With PBEsol, we obtain for neutral V_O (site 2 of 8) in Mg₇ZnO₈ in Cm, No. 8 (32-atom host supercell, chemical potentials taken from the elemental phases) a defect formation energy of 5.38 eV.